Y2Ni (P3m1, No. 156) was studied in r2SCAN, where its ΔHf equals -0.20 eV per atom.